DFT results

## SiHBr2I → SiHBr2 + I (gas phase)
CCSD(T)//ωB97X-D3(BJ) results
remark: not checked against measurements
energy required to break the bond at T = 0 K: 3.02 eV